Calculated properties

Task: estimate the HSE06 with spin-orbit coupling result for Cu2CdSiS4 (I-42m, no. 121).
Answer: bandgap calculated using HSE06 with SOC 2.29 eV, HSE06 spin-splitting energy ΔE at the VBM 0.000 meV, VBM k-linear spin-splitting strength (HSE06+SOC) 0.07 eV Å, relative weight of the Rashba component in the HSE06 valence-band-edge spin texture 0.00 %, CBM spin splitting (HSE06) 0.000 meV and HSE06 linear spin-splitting constant α_CBM 0.02 eV Å
As measured, Cu2CdSiS4 (wurtz-stannite, Pmn21) has a band gap of 2.45 eV (300 K, indirect).